Ag₂Ga₂Te₃Se (C2), hydrogen interstitial defect; r2SCAN+rVV10 with HSE06 band edges; charge-state transition level (−/+) referenced to the VBM 0.70 eV; charge-state transition level (−/+) under the CBM 0.55 eV
Sr₈PtSi₂O₁₄ (C2), vacant oxygen site, Wyckoff position 4c at (0.04, 0.5, 0.76); HSE06 (remark: further charges may be stable); charge-state transition level (0/+) referenced to the VBM 0.90 eV; charge-state transition level (0/+) under the CBM 3.13 eV
AuAlTe₂ (gold aluminum telluride) (Ibam), promethium substitutional on gold; HSE06 (remark: further charges may be stable; 4f levels left out); charge-state transition level (+/2+) referenced to the VBM 0.98 eV; charge-state transition level (+/2+) under the CBM 0.42 eV
wurtzite-derived magnesium germanium nitride, iron substitutional on magnesium; r2SCAN with HSE06 band edges; charge-state transition level (0/+) referenced to the VBM 2.26 eV; charge-state transition level (0/+) under the CBM 1.88 eV
hafnon (hafnium silicate), phosphorus substitutional on silicon paired with a boron substitutional on silicon; HSE06; charge-state transition level (+/2+) referenced to the VBM 0.37 eV; charge-state transition level (+/2+) under the CBM 6.88 eV; charge-state transition level (0/+) referenced to the VBM 0.93 eV; charge-state transition level (0/+) under the CBM 6.31 eV; charge-state transition level (2−/0) referenced to the VBM 5.97 eV; charge-state transition level (2−/0) under the CBM 1.27 eV
Sr₂Zr₃O₈ (strontium zirconium oxide) (C2/m), lithium substitutional on strontium; r2SCAN with HSE06 band edges (remark: further charges may be stable); charge-state transition level (−/0) referenced to the VBM 1.19 eV; charge-state transition level (−/0) under the CBM 4.31 eV
wurtzite aluminum nitride, boron substitutional on aluminum paired with a boron substitutional on aluminum; HSE06 (remark: some electrons of B_Al–B_Al(-2) may be the host's own); charge-state transition level (2−/0) referenced to the VBM 5.13 eV; charge-state transition level (2−/0) under the CBM 0.47 eV
ordered Mg₀.₅Cd₀.₅O (Cm), hydrogen interstitial defect; HSE06; charge-state transition level (0/+) referenced to the VBM 2.36 eV; charge-state transition level (0/+) under the CBM 0.06 eV
ordered Mg₀.₁₂₅Cd₀.₈₇₅Te (F4̄3m), tellurium self-interstitial; HSE06; charge-state transition level (+/2+) referenced to the VBM 0.22 eV; charge-state transition level (+/2+) under the CBM 1.54 eV; charge-state transition level (0/+) referenced to the VBM 0.38 eV; charge-state transition level (0/+) under the CBM 1.38 eV
c-boron nitride, vacant boron site paired with a beryllium substitutional on boron; r²SCAN (remark: Be_B–v_B(-3) may not be converged; Be_B–v_B(-4) may not be converged; Be_B–v_B can rearrange into a lower defect); charge-state transition level (4−/3−) referenced to the VBM 4.17 eV
BaSrMgSi₂O₇ (P2₁), potassium substitutional on barium; HSE06 (remark: further charges may be stable); charge-state transition level (−/0) referenced to the VBM 0.64 eV; charge-state transition level (−/0) under the CBM 5.66 eV
ordered Sc₀.₁₂₅Al₀.₈₇₅N (Cm), aluminum antisite on the nitrogen site, at (0.03, 0.26, 0.18) on the 4b Wyckoff position; HSE06 (remark: further charges may be stable); charge-state transition level (2+/3+) referenced to the VBM 2.63 eV; charge-state transition level (2+/3+) under the CBM 2.75 eV; charge-state transition level (+/2+) referenced to the VBM 3.08 eV; charge-state transition level (+/2+) under the CBM 2.30 eV; charge-state transition level (0/+) referenced to the VBM 3.39 eV; charge-state transition level (0/+) under the CBM 1.99 eV
Cu2O (Pn-3m), Mg on Cu's site; r2SCAN with HSE06 band edges; charge-state transition level (0/+) referenced to the VBM 1.88 eV; charge-state transition level (0/+) under the CBM 0.15 eV
wurtzite-stannite Cu₂MgSiS₄, aluminum substitutional on magnesium; HSE06; charge-state transition level (0/+) referenced to the VBM 2.38 eV; charge-state transition level (0/+) under the CBM 0.68 eV; charge-state transition level (−/0) referenced to the VBM 2.62 eV; charge-state transition level (−/0) under the CBM 0.44 eV; charge-state transition level (3−/−) referenced to the VBM 3.04 eV; charge-state transition level (3−/−) under the CBM 0.03 eV
B-type scandia, vacant scandium site, 4i Wyckoff site with reduced coordinates (0.19, 0, 0.14); r2SCAN with HSE06 band edges (remark: further charges may be stable); charge-state transition level (+/3+) referenced to the VBM 0.73 eV; charge-state transition level (+/3+) under the CBM 4.50 eV; charge-state transition level (2−/+) referenced to the VBM 1.05 eV; charge-state transition level (2−/+) under the CBM 4.18 eV; charge-state transition level (3−/2−) referenced to the VBM 1.34 eV; charge-state transition level (3−/2−) under the CBM 3.89 eV
clinoenstatite (magnesium metasilicate), magnesium self-interstitial; r2SCAN with HSE06 band edges (remark: further charges may be stable); charge-state transition level (0/2+) referenced to the VBM 5.21 eV; charge-state transition level (0/2+) under the CBM 1.51 eV